We ran ωB97M(2) with measured sublimation enthalpies and rev-vdW-DF2's formation energy of the solid on the reaction Ni(Me-amd)2(g) + 2 SiH2I2(g) → NiSi(s) + 2 CH3NC(CH3)NCH2(g) + SiI4(g) + 3 H2(g) (Me-amd: N,N'-dimethylacetamidinate) (remark: the same calculation in ωB97M-V missed its lab check) and found that its Δ_rH(298 K) is 1.11 eV.